ZnPt6Sb (P4/mmm) was studied in DFT (r2SCAN), where its elastic tensor component C11 equals 304 GPa, its elastic tensor component C12 equals 187 GPa, its elastic tensor component C13 equals 185 GPa, its elastic tensor component C33 equals 290 GPa, its elastic tensor component C44 equals 72.0 GPa and its elastic tensor component C66 equals 76.7 GPa.